| crystal | space group | theory | remark | ΔH_mix relative to PbO (P4/nmm) and SrO (P4/nmm) [meV per atom] |
|---|---|---|---|---|
| tetragonal SrPbO2 | P4mm | SevenNet-0 (machine-learned potential) | doubtful: it includes the strain energy of another functional's geometry | 0.196 |